Simulation summary

Compound & Case & Theory & Remark & Share of the assigned vibration in the band [%] \\
\hline
α-cristobalite SiO$_2$(101) surface with 4.9 single silanol groups per nm² & band of the torsion of OH bonded to Si (mixed with the symmetric N-C stretch of CH3 bonded to N; rock of CH3 bonded to N; one mode per cell) at the reacting site after the step O-H* + SiMe2(NMe2)2 → O-SiMe(NMe2)2* + CH4, 1.6 nm² per periodic cell & r2SCAN+rVV10 & the product may have lower forms & 44 \\